SevenNet-0 (machine-learned potential) gives a Mg dopant on a Co site (site 2 of 2) in NiCo₂FeSe₆ (R3) (1 out of 6) a substitution energy of -1.03 eV.
rVV10 predicts that the (001) surface of MgGaAs (C2) (7.5 Å film) has an electronic density of states near the Fermi level (within about 0.2 eV) of 0.080 states/eV per atom.
PBEsol gives NiCo₅ (P6̄2m) a polycrystalline shear wave velocity of 3.567 km/s and a Debye temperature ΘD from the average sound velocity of 543.2 K.
TASK gives an Al₄Ag₃(112̄0) slab (R3̄m) (thickness t = 7.4 Å) (remark: doubtful) an electronic density of states near the Fermi level (within about 0.2 eV) of 0.350 states/eV per atom.
HSE06 predicts that a SnNiRhLaAs(100) slab (P4/nmm) (thickness t = 8.6 Å) has a computed electronic band gap of 0.00 eV.
r2SCAN gives a neutral Pd antisite on the Ca site in PdRhYCa (F4̄3m) (supercell of 32 atoms) an electronic density of states near the Fermi level (within about 0.4 eV) of 0.444 states/eV per atom.
PET-MAD-S 1.6 (machine-learned potential) predicts that Nb₃C (Pmmn) has a K0 of 188 GPa.
N12 gives NiIr₃La₂ (R3̄m) a computed electronic band gap of 0.00 eV.
PBEsol+SOC predicts that an ultrathin sheet of MoCu₂Br₆ (R3̄) (1-layer-thick film) has a work function of 5.63 eV.
r2SCAN gives a Cu₃Pt(0001) slab (P6₃/mmc) (thickness t = 10.6 Å) an average nearest-neighbor distance ⟨dNN⟩ of 2.571 Å, a height difference between the highest and lowest nuclei in the film of 8.460 Å and a minimum atomic pair distance r_min of 2.558 Å.
r2SCAN+D3(BJ) gives Sc3TlB (R-3m) an electronic density of states near the Fermi level (within about 0.4 eV) of 0.855 states/eV per atom.
MACE-MPA-0 (machine-learned potential) gives Co substituting for Mn in MnGe2 (I4/mcm) (1 in 8) a substitution energy of -0.21 eV.
TM predicts that Pb₃Yb (Pm3̄m) has an electronic density of states near the Fermi level (within about 0.2 eV) of 0.351 states/eV per atom.
r2SCAN gives a neutral Hf vacancy (next to 6 N) in Hf₄BN₃ (Pm3̄m) (32 atoms per supercell, pure elements as reference) an E_f of 2.37 eV.
SOGGA gives an In dopant on an Au site (6-fold site) in Au₃Ni₃Te₈ (R3̄m) (1 out of 6) a substitution energy of -0.12 eV.
PBEsol predicts that HgZn₂Co₃Zr₃ (Amm2) has a formation energy referenced to the P6̄2m phases of ZrCoZn and ZrCoHg of -9.703 meV per atom, a Hill-averaged Poisson ratio of 0.357, a polycrystalline longitudinal elastic wave velocity vl of 4.770 km/s, a polycrystalline shear wave velocity of 2.247 km/s and a Debye temperature ΘD from the average sound velocity of 301.7 K.
HSEsol gives a neutral W antisite on the Ta site (site 2 of 3) in W₃Ta₅ (P4/mmm) (supercell of 32 atoms) an electronic density of states near the Fermi level (within about 0.4 eV) of 0.728 states/eV per atom.
PBEsol predicts that Cu₄W₃NbTi₄ (I4mm) has a V/N of 14.5 Å³ per atom.
r2SCAN predicts that AlW₂V₃ (P4/mmm) (remark: doubtful: the average over energy may be far from the value at the Fermi level itself, and can even change the other way) has an electronic density of states near the Fermi level (within about 0.4 eV) of 0.773 states/eV per atom.
EAM (force field) predicts that TaW4Mo5 (P4/mmm) has a K0 of 280 GPa.
HSE03 predicts that a Rb₄OBr₂(100) slab (I4/mmm) (thickness t = 8.1 Å) has an ionisation energy of 2.83 eV.
MACE-MPA-0 (machine-learned potential) predicts that In₈CuAgNi₂ (P422) has a Voigt–Reuss–Hill shear modulus of 18.84 GPa, a Young's modulus E in the Hill approximation of 51.36 GPa, an elastic stiffness constant C11 of 97.78 GPa, an elastic stiffness constant C12 of 52.67 GPa, an elastic stiffness constant C13 of 44.69 GPa and an elastic stiffness constant C33 of 85.38 GPa.
r2SCAN gives discandium carbide (P3̄m1) an electronic density of states near the Fermi level (within about 0.2 eV) of 0.776 states/eV per atom and an average Fermi velocity of 2.203 10⁵ m/s.
r2SCAN predicts that a neutral W vacancy in WRb₂ClBr₅ (I4mm) (supercell of 36 atoms) (remark: doubtful: a missing or small moment may come from starting with too little spin, or none) has an electronic density of states near the Fermi level (within about 0.4 eV) of 0.616 states/eV per atom.
rVV10 gives B₄TeSe₃S₄ (P1) (remark: doubtful: the cell and its end members may not have kept one structure) a formation energy referenced to the P1̄ phases of BSeS and BTeS of 3.238 meV per atom.
HSE06 gives GaSc₁₇B₃₆ (R3̄m) an electronic density of states near the Fermi level (within about 0.4 eV) of 0.212 states/eV per atom.
HSE06 gives a slab cut parallel to the (112̄0) plane of Ga₂Ir₂ScMg (t ≈ 9 Å, outermost Ga atoms replaced with Ge) (remark: doubtful) a work function of 4.42 eV.
PBEsol predicts that the neutral Pd self-interstitial in AgAu₂PdBa₆ (R3) (30 atoms per supercell, pure elements as reference) has an E_f of -0.70 eV.
r2SCAN predicts that a (110) film of Rh5Ni (about 8 Å thick ({100} on the underlying cubic axes), with Pt for the outermost Ni) has a computed electronic band gap of 0.00 eV.
LDA gives a neutral W vacancy (site 3 of 3) in Mo₂W₄VTa (P4̄m2) (supercell of 32 atoms) an electronic density of states near the Fermi level (within about 0.4 eV) of 0.619 states/eV per atom.
r2SCAN-L predicts that a K dopant on a Sr site in ordered Sr₀.₁₂₅Ca₀.₈₇₅ (Fm3̄m) (1 out of 4) has an electronic density of states near the Fermi level (within about 0.4 eV) of 1.177 states/eV per atom.
r2SCAN+rVV10 predicts that an In dopant on a Sn site (6-fold site) in Sn₄Rh₆La (P6̄m2) (doped with 25% indium) has an electronic density of states near the Fermi level (within about 0.4 eV) of 0.514 states/eV per atom.